Computed values

amorphous oxide of In and Ga in the atomic ratio 2:1, O atom (bonded to 1 In and 2 Ga; 3.36 Å from the defect) at an O vacancy holding one H (charge -1; as H on metal; the missing O was bonded to 1 In and 2 Ga; nearest metals Ga at 1.7 Å, Ga at 1.9 Å, In at 1.9 Å, In at 3.2 Å and In at 3.3 Å) / LAK on r2SCAN geometries (remark: such values missed their lab check; a learned potential made the glass; it may ionize in a larger cell; metals trap two of the electrons, and in HSE06 such forms are almost never as stable as charge +1) / ¹⁷O QCC (C_Q): 5.06 MHz
luzonite Ga0.75Al0.25As (P-43m), point defect Li_i, atomically ordered alloy / DD-RSH-CAM + a hydrogenic model with r2SCAN's band mass (remark: a lower state may be missing; this method missed its lab check) / trap level Et − Ev (+/0): 1.89 eV / trap depth Ec − Et (+/0): 0.00 eV
In-Ga-Zn oxide (amorphous, 2:3:1 metal atomic ratio), O atom (bonded to 1 In and 2 Ga; to 2 In and 1 Ga without the defect; 3.57 Å from the defect) at an O vacancy (charge +2; the missing O was bonded to 1 In and 2 Ga; nearest metals In at 1.9 Å, Ga at 2.5 Å, Ga at 2.6 Å, Ga at 3.0 Å and Ga at 3.3 Å) / r²SCAN (remark: not checked against measurements; a learned potential made the glass; without the cell's charged background, about 0.2 eV higher per unit of positive charge; with the core hole its sign may differ) / initial-state contribution to the O 1s binding energy shift from the average over O atoms in the defect-free film: -0.27 eV / change in the atom's initial-state O 1s binding energy on introducing the defect: 0.42 eV
short-circuited Cr(001)/BaTiO3(001)/Cr(001) capacitor with a tetragonal P4mm film, 16 cation planes thick, ending in TiO2 below and BaO above, bcc Cr strained to fit the film, abrupt single-domain model, polarized away from the top interface, reached by spontaneous reversal from the opposite polarity / HSE06 band edges on the r2SCAN+rVV10 line-up (remark: this method missed its lab check; carriers spilled into the film in r2SCAN+rVV10, so barriers and fields reflect a pinned band edge, not the interface; electrons in the film probably pin an interface's barrier) / Φn (P pointing away from the interface): -0.10 eV / Φn (P pointing toward the interface): 0.42 eV / hole barrier height for polarization directed away from the interface: 3.44 eV / hole barrier Φh at the interface with positive bound polarization charge: 2.92 eV
reaction Ru(C6H6)(chd)* → Ru(chd)* + C6H6* on Al-terminated RuAl(100) precovered with 14.9 Al per nm², 1.61 nm² cell, chd: 1,3-cyclohexadiene / RPBE//rev-vdW-DF2 (remark: the barrier may be too high, as the path starts above the reactants' lowest state; the layer is metastable; DFT didn't follow the whole path; the reactant is unbound in this method, so this means little) / energy barrier for the surface reaction from the adsorbed initial state: 1.59 eV
HBr adsorbed on bare tetragonal SrTiO3(001), TiO2-ended, coverage 0.83 per nm², intact / HSE06-D3//r2SCAN+rVV10 (remark: not checked against measurements; the real surface's reconstruction is left out; at best metastable, as a reacted form is lower in r2SCAN+rVV10) / adsorption energy (negative if bound): -0.46 eV
reaction Si3H8* → SiH3SiH2SiH2* + H* on Si-terminated MnP-type RhSi(011) (axes b < a < c) precovered with 4.4 CH2CHCH2 per nm², A = 1.58 nm² / harmonic transition-state theory on RPBE//rev-vdW-DF2 (remark: a bond is so stretched that an adsorbate may be little more than its pieces; the layer rearranges into a higher form than its reference, and a lower one may exist) / log10 of the reverse reaction rate per site in s⁻¹ at unit coverages and 300 °C: -8.4
a 3-atom Pd cluster on bare rutile TiO2(110), lowest form found, unreacted with the surface / r2SCAN+rVV10 (remark: this method missed its lab check; depends on the slab's thickness) / binding energy per atom relative to isolated adatoms (positive = bound): 0.67 eV / E_(N−1) + E1 − EN (adsorbed clusters and isolated adatom): 1.27 eV / Eb/n relative to isolated gas-phase atoms (positive = bound): 2.67 eV
a single Pt adatom at a B step (with a triangular microfacet) of Os(0001) / transition-state theory on RPBE with r2SCAN+rVV10's prefactor (remark: the same calculation in r2SCAN+rVV10 missed its lab check on barriers) / step-edge diffusion hop rate per path along the lower side of the step at 25 °C: 7.1 s⁻¹ / step-edge diffusion hop rate per path along the lower side of the step at 100 °C: 1200 s⁻¹ / step-edge diffusion hop rate per path along the lower side of the step at 250 °C: 400000 s⁻¹ / step-edge diffusion hop rate per path along the lower side of the step at 400 °C: 1e+07 s⁻¹
a-HfAl2O5, reaction Hf-O + NH3 → Hf-NH2 + H-O of one molecule with one Hf-O bond, for one 2.07 Å Hf–O linkage taken as typical, its attacked Hf having 7 bonds to O and its outgoing O having 1 to Al and 2 to Hf, at 109° and 114° to the linkage / PBE0-D3(BJ) on r2SCAN+rVV10 geometries (remark: a learned potential made the glass; the molecule splits at another bond first; the attacked bond doesn't fully break) / theoretical supercell band gap at Γ in the product state: 6.22 eV
InP (F-43m), P vacancy at the In core of the 30° Shockley partial, Burgers vector 1/6⟨112⟩, line along ⟨110⟩, glide plane (111), core structure: glide set, with its core atoms paired along the line, one defect per 16.7 Å of line / HSE06 on r2SCAN geometries (remark: not checked against measurements; includes the potential of a charged line, which depends on the cell) / (+1/-1) transition level above the bulk valence band maximum for the defect at the dislocation core: 1.06 eV
polar orthorhombic (Pca21) ZrO2 with La on 12.5% of the cation sites and compensating vacancies on 3.12% of the O sites, epitaxially strained to the (111) plane of the polar phase at 0% biaxial strain, in its own lowest-energy orientation, single Zr28La4O62 SQS / PBEsol (remark: not checked against measurements; the best-oriented polar phase is strongly distorted) / shortest pseudocubic lattice parameter: 5.130 Å / pseudocubic lattice parameter bpc, with apc ≤ bpc ≤ cpc: 5.187 Å / length of the longest pseudocubic cell edge: 5.254 Å
ordered Hf0.5Zr0.5O2 (Pc), La_Hf–Va_O, polar orthorhombic phase, alternating Hf/Zr (001) layers, charge state -3, O site coordinated by 2 Hf (2.04–2.13 Å) and 1 Zr (2.17 Å) / r²SCAN (remark: such values missed their lab check) / initial-state shift in O 1s core-electron binding energy (ΔCEBE) from its perfect-crystal value, for a single atom 2.4 Å from the defect center: -0.59 eV / initial-state shift in O 1s core-electron binding energy (ΔCEBE) from its perfect-crystal value, for a single atom 2.6 Å from the defect center: -0.55 eV / initial-state O 1s core-level binding-energy shift relative to the perfect crystal (single atom 2.7 Å from the defect center, lower value of the 2 inequivalent sites at that distance): -0.61 eV / O 1s BE shift vs. defect-free bulk in the initial-state approximation (single atom 2.7 Å from the defect centre, higher-valued of 2 environments at this distance): -0.07 eV / initial-state shift in O 1s core-electron binding energy (ΔCEBE) from its perfect-crystal value, for a single atom 2.9 Å from the defect center: -0.58 eV / initial-state shift in O 1s core-electron binding energy (ΔCEBE) from its perfect-crystal value, for a single atom 3.0 Å from the defect center: -0.21 eV
monoclinic ZrO2 (P2_1/c), Al_Zr–C_O, charge 0, spin 1/2, on the O site with 3 Zr at a mean 2.09 Å, about C1 symmetry, nucleus: Zr with 7 O at 2.06 to 2.29 Å and 1 C at 2.78 Å, 2.78 Å from the atom with the most spin / HSE06 (remark: this charge is never the stable one; the isotropic part is numerically unsure by about 3 MHz; the isotropic part lacks core polarization) / isotropic component of the ⁹¹Zr hyperfine tensor: 11.6 MHz
MIM structure with a monoclinic HfO2(010) dielectric and TiN(001) electrodes, N atom (bonded to 6 Ti at 2.08 to 2.20 Å; 3.0 Å from the defect's centre; 2.1 Å into the electrode from the electrode's outer plane) at an N vacancy (4.2 Å into the electrode from the electrode's outer plane) in a stack / LAK ΔSCF on r2SCAN geometries (remark: atoms' shifts narrowly missed their lab check; one small model of the interface; the stack has a lower, rebuilt form) / N 1s CEBE (zero at EF, scale calibrated to one measured line): 397.11 eV / N 1s XPS peak shift on the binding-energy scale, measured from the mean position inside the defect-free electrode: 0.14 eV
aminated monoclinic HfO2(001) slab with 3.8 NH2 and 3.8 OH per nm², both in bridge sites, surface Hf atom (bonded to 6 O; 1.7 Å below the adsorbate-free surface's top heavy atom) beside adsorbed atomic O, areal coverage of 0.95 per square nanometer / HSE06 ΔSCF on r2SCAN+rVV10 geometries (remark: its lab check passed, but had no case like this; the surface is metastable, as it has a lower form; its calibration, in a metal, may not carry over; at best metastable, as a reacted form is lower; a bond of the surface opens; less sure for a transition metal in a compound) / Hf 4f7/2 binding energy (referenced to the vacuum level of the adsorbate-free surface, calibrated to one measured line): 20.90 eV